## Bi₆PuO₁₂ [P1̄, no. 2]
r²SCAN+U results
plutonium 5f occupation number per atom: 4.7
plutonium 5f band centre (filled states only, valence band top at zero): -1.91 eV
oxygen 2p occupation number per atom: 4.9
oxygen 2p band centre (filled states only, valence band top at zero): -2.56 eV

## TiNiIrGa [I4̄m2, no. 119]
r2SCAN meta-GGA results
gallium 4s occupation number per atom: 1.2
occupied Ga 4s band center relative to the Fermi level: -7.94 eV
gallium 4p occupation number per atom: 2.6
occupied Ga 4p band center relative to the Fermi level: -4.16 eV

## Hf₄WIn₃ [P4/mmm, no. 123]
r2SCAN meta-GGA results
hafnium 5d occupation number per atom: 3.1
occupied Hf 5d band center relative to the Fermi level: -2.12 eV
tungsten 5d occupation number per atom: 5.1
occupied W 5d band center relative to the Fermi level: -2.02 eV
indium 5s occupation number per atom: 1.1
occupied In 5s band center relative to the Fermi level: -6.44 eV

## C₂₈H₂₄Cd₂N₆O₁₂ [P1̄, no. 2]
r²SCAN+rVV10 results
carbon 2p occupation number per atom: 2.7
carbon 2p band centre (filled states only, valence band top at zero): -4.94 eV
oxygen 2p occupation number per atom: 4.7
oxygen 2p band centre (filled states only, valence band top at zero): -3.33 eV